When the Ta-Pt-Al compound TaPtAl₂ (#65) is calculated with GGA-PBEsol, the density of states within about 0.4 eV of the Fermi level is 0.440 states/eV per atom and the highest zone-centre vibration of the computed cell is 343.6 cm⁻¹. We ran r²SCAN on BaSrMg₂SiGe (#44) and found that its density of states within about 0.4 eV of the Fermi level is 0.094 states/eV per atom, its highest zone-centre vibration of the computed cell is 288.1 cm⁻¹ and its energy of mixing from BaSrMg2Si2 and BaSrMg2Ge2 in the P4mm structure is -0.026 meV/atom. We ran vdW-DF2 on Sn₄As₇N (#146) and found that its density of states within about 0.4 eV of the Fermi level is 0.619 states/eV per atom. We ran r²SCAN on LaEuPo2 (P4/mmm) and found that its density of states within about 0.4 eV of the Fermi level is 0.571 states/eV per atom, its spin polarisation near the Fermi level is 18.57 %, its highest zone-centre vibration of the computed cell is 123.1 cm⁻¹ and its largest spin moment on one atom is 6.965 μB. When TaPt₂SeS₄Te (#8) is calculated with DFT-LDA, the density of states within about 0.4 eV of the Fermi level is 0.292 states/eV per atom. We ran AM05 on the Pt-Ni compound PtNi₄ (#87) and found that its density of states within about 0.4 eV of the Fermi level is 1.524 states/eV per atom, its spin polarisation near the Fermi level is -57.41 % and its largest spin moment on one atom is 0.659 μB. We ran r²SCAN+SOC on the barium strontium indium nitride BaSrIn₂N₂ (#74) and found that its density of states within about 0.4 eV of the Fermi level is 0.195 states/eV per atom and its energy of mixing from SrInN and BaInN in the P4/nmm structure is 18.51 meV/atom. When Fe3GaSi2 (P6/mmm) (+0.8% biaxial strain in the (0001) plane) is calculated with AM05, the density of states within about 0.4 eV of the Fermi level is 0.560 states/eV per atom and the largest spin moment on one atom is 1.544 μB. When Sc3CoAl3SiGe (P-6) is calculated with WC, the density of states within about 0.4 eV of the Fermi level is 0.361 states/eV per atom. When RuNi3Si8 (Pm-3m) (+0.8% biaxial strain in the (001) plane) is calculated with HSE, the density of states within about 0.4 eV of the Fermi level is 0.171 states/eV per atom. We ran DFT-LDA on Pb2Be4S3Se3 (P3m1) and found that its density of states within about 0.4 eV of the Fermi level is 0.228 states/eV per atom. We ran GGA-PBEsol on InAlB₂SbP₃ (#25) and found that its density of states within about 0.4 eV of the Fermi level is 0.220 states/eV per atom, its highest zone-centre vibration of the computed cell is 659.8 cm⁻¹ and its energy of mixing from InAlB2P4 and InAlB2Sb4 in the Pmm2 structure is 23.69 meV/atom.